Formula  Case  Method  Shortest Sn–OH2 bond length [Å]  Maximum Sn–O(water) bond length [Å]
water-solvated [Sn(H2O)6]⁴⁺ cation  oct., spin mult. 1  B3LYP-D4/C-PCM with no outer waters  2.082  2.093
aqueous [Sn(H2O)5]²⁺  roughly square pyramidal, singlet  B3LYP-D4/C-PCM with no outer waters  2.319  2.507